{"compound": "aqueous [In(NH3)4(H2O)2]³⁺", "system": "octahedral, singlet", "method": "ωB97M-V/SMD//B3LYP-D4 with no outer waters", "HOMO energy [eV]": -11.716, "LUMO level (possibly a diffuse orbital) [eV]": -0.009, "ΔG_solv (implicit solvent) [kJ/mol]": -1812.8, "electric dipole moment μ (centre-of-mass origin) [D]": 0.10}
{"compound": "aqueous species Cu(NO3)(OH)⁻", "system": "linear, singlet, ligand bound by 1 O; ligand, in any protonation state: nitrate", "method": "ωB97M-V/SMD//B3LYP-D4 with no outer waters", "HOMO energy [eV]": -8.774, "LUMO level (possibly a diffuse orbital) [eV]": 0.784, "ΔG_solv (implicit solvent) [kJ/mol]": -226.1, "electric dipole moment μ (centre-of-mass origin) [D]": 3.18}
{"compound": "aqueous [NbOF(OH)4]²⁻", "system": "octahedral, singlet", "method": "ωB97M-V/SMD//B3LYP-D4 with no outer waters", "HOMO energy [eV]": -9.855, "LUMO level (possibly a diffuse orbital) [eV]": 0.911, "ΔG_solv (implicit solvent) [kJ/mol]": -913.9, "electric dipole moment μ (centre-of-mass origin) [D]": 5.12}
{"compound": "aqueous [VOF2(HF)2(H2O)]⁺", "system": "distorted octahedral, singlet", "method": "ωB97M-V/SMD//B3LYP-D4 with no outer waters", "HOMO energy [eV]": -13.799, "LUMO level (possibly a diffuse orbital) [eV]": -2.323, "ΔG_solv (implicit solvent) [kJ/mol]": -354.0, "electric dipole moment μ (centre-of-mass origin) [D]": 11.91}